DFT results

Within HSE06 hybrid DFT, the MgCu₄P₂(001) surface (P4₂/mnm) (film thickness 5.6 Å) is found to have a density of states within about 0.2 eV of the Fermi level of 0.189 states/eV per atom. Cl-site S (S(Cl)) in K₂MgCl₂I₂ (I4/mmm) (substitution level 1/10) was studied in RS-DDH, where its calculated gap between filled and empty levels equals 3.077 eV, its net spin moment of the cell equals 1 μB and its largest spin moment on one atom equals 0.629 μB. A freestanding sheet of ZrSn₄S₁₀ (C2/m) (1 layer thick) was studied in HSE06+D3(BJ), where its calculated smallest direct gap equals 2.278 eV. the Ra₂TlTaO₆(110) surface (Fm3̄m) (film thickness 12.0 Å) was studied in HSE06 hybrid DFT, where its surface energy equals 1.04 J/m2.